Computed values

[HSE06 hybrid DFT] (100)-oriented UCuAs2 surface in P4/nmm, 7.8 Å thick: largest local magnetic moment (spin contribution) = 1.969 μB
[rev-vdW-DF2] Y4AsP2 in P2_1/m, Ta substituting for Y (next to 4 P), 1-in-16 replacement: density of states N(E) averaged over approximately EF ± 0.4 eV = 0.629 states/eV per atom
[HSE06 hybrid DFT] TiVMn2S8 in P-1: magnetization M = 0.6 Bohr magnetons per atom
[HSE06 hybrid DFT] MnI4 in P-1, Re substituting for Mn, 1-in-6 replacement (remark: doubtful: the run may have ended in a false, metastable or unconverged electronic or spin state): calculated max. energy gap near EF = 0.212 eV, calculated gap between the highest occupied and lowest unoccupied levels = 0.212 eV, total spin moment ms of the cell = 16 μB, largest local magnetic moment (spin contribution) = 4.112 μB
[DFT-LDA] V2Ru, (0001)-oriented film, t_film ≈ 13 Å, surface ∥ parent {111}_cubic, outermost V → Cr: WF = 4.4 eV
[r2SCAN meta-GGA] Zr2TiAu in P4/mmm, neutral vacant Ti site, 32-atom host supercell: density of states N(E) averaged over approximately EF ± 0.4 eV = 0.903 states/eV per atom
[r2SCAN meta-GGA] CdHg2SeTe2 in I-4m2, Sb substituting for Te, 1-in-10 replacement: cell length a = 4.567 Å, unit-cell parameter c = 19.13 Å, mean distance between the dopant and its 4 nearest neighbours = 2.732 Å, ΔV/V (per-atom volumes) = -0.507 %
[r2SCAN meta-GGA] HfWS4 in P21, (100) surface, 11.3 Å film: VBM depth below vacuum = 5.0 eV
[HSE06 hybrid DFT] MoReS3Te in Pm: density of states N(E) averaged over approximately EF ± 0.4 eV = 0.311 states/eV per atom
[DFT (PBEsol)] LaZnGa3 in I4mm, neutral La on the Zn site, vs. pure elements, 25 atoms/cell: formation enthalpy = 2.8 eV
[HSE06 hybrid DFT] MnAsSe2S2 in P-1: calculated Eg = 0.0 eV
[HISS+SOC] Ta3TeI7 in P6_3mc, two-dimensional structure, 1 layer thick: calculated Eg = 1.5 eV